First-principles data

Ca2Rh (Fm-3m) was studied in WC, where its computed band-gap energy equals 0.0 eV.

Zn4SSe2Te (Pmm2) (+2.4% shear strain between [100] and [010]) was studied in LDA, where its computed band-gap energy equals 1.0 eV.

TaInSe2 (P-6m2) was studied in LDA, where its computed band-gap energy equals 0.0 eV.

beta-barium fluorozirconate was studied in TPSS, where its computed band-gap energy equals 6.8 eV.

MgGeN2O8 (C2/m) was studied in DD-RSH-CAM, where its computed band-gap energy equals 5.6 eV.

Within PBEsol, Hf2WB2 (P4/mbm) is found to have a computed band-gap energy of 0.0 eV.

Within WC, NiAs-type baria (+2% biaxial strain in the (10-10) plane) is found to have a computed band-gap energy of 2.4 eV. In experiments on unstrained BaO (Fm-3m), the band gap is 3.8 eV.

Mg2Zn3Se2Te3 (R3m) was studied in HSE06, where its computed band-gap energy equals 1.9 eV.

Within HSE06, La4S4TeSe (C2/m) is found to have a computed band-gap energy of 2.9 eV.

Within BEEF-vdW, stannite AZTS (+1.5% biaxial strain in the (001) plane) is found to have a computed band-gap energy of 0.3 eV.

PbCd3Se2S2 (C2) was studied in LDA, where its computed band-gap energy equals 1.2 eV.

CsRb3Br3I (Amm2) was studied in DD-PBE0, where its computed band-gap energy equals 6.7 eV.

Within WC, ordered MgS0.25Te0.75 (Cm) is found to have a computed band-gap energy of 1.8 eV.

Cu2InBSe4 (I-4) was studied in M06-2X, where its computed band-gap energy equals 4.6 eV.

Within Hartree-Fock, ordered Ge0.625Si0.375 (Pm) (+3.6% biaxial strain in the (001) plane, other dimensions held) (remark: doubtful) is found to have a computed band-gap energy of 5.6 eV.

Within PBE0, 3R-moly disulfide (R3m) (-2% uniaxial strain along [1-100]) is found to have a computed band-gap energy of 2.3 eV.

Sc3ZnAl2 (P4/mmm) (+3% biaxial strain in the (110) plane, other dimensions held) was studied in HSE06, where its computed band-gap energy equals 0.0 eV.

Within N12-SX, ordered ScSi0.5Ge0.5 (Amm2) is found to have a computed band-gap energy of 0.0 eV.

Within r²SCAN, Cd3HgS3Te (Cm) is found to have a computed band-gap energy of 0.5 eV.

In2BiSbS6 (Pmn2_1) was studied in HSE06, where its computed band-gap energy equals 2.3 eV.

LaRh2Zn3 (P6/mmm) (+2% uniaxial strain along [1-100]) was studied in PBEsol, where its computed band-gap energy equals 0.0 eV.

Within LDA, MoCu2Al (P63/mmc) is found to have a computed band-gap energy of 0.0 eV.

Within r2SCAN0, YAl3C3 (P6_3/mmc) is found to have a computed band-gap energy of 1.5 eV.

Within HSE06, Mo2GaC MAX phase (P63/mmc) (+1% biaxial strain in the (0001) plane) is found to have a computed band-gap energy of 0.0 eV. Experiment gives unstrained Mo2GaC (MAX phase, P63/mmc) a band gap of 0 eV (a metal, no gap).